First-principles data

* Ti$_{3}$Sb (Pm-3m, #221): r2SCAN nearest-neighbour Ti–Sb distance 2.94 Å, distance between nearest titanium atoms 2.94 Å
* Pd$_{2}$InAl (P2$_{1}$, #4): r2SCAN nearest-neighbour Pd–Al distance 2.56 Å, nearest-neighbour Pd–In distance 2.68 Å